Simulation summary

Q: What does r2SCAN+D3(BJ)+SOC give for Ag2AlGaS2Te2 [P1]?
A: The CBM effective mass is 0.16 mₑ.

Task: estimate the DFT (PBEsol) result for tetragonal LaTeF [P4/nmm].
Answer: CBM effective mass 0.40 mₑ

Q: What does DFT (r2SCAN) give for rhombohedral ordered Mg$_{0.2}$Cd$_{0.8}$Te [R3m]?
A: The CBM effective mass is 0.11 mₑ.

Q: What does hybrid DFT (HSE06) give for monoclinic In$_2$AlGaAs$_2$PSb [Pm]?
A: The CBM effective mass is 0.05 mₑ.